Compound & Space group & Theory & Average distance between Ba and its 3 nearest neighbours [Å] \\
\hline
Ba2Bi2O2Se3 & C2/m & HSE & 2.619 \\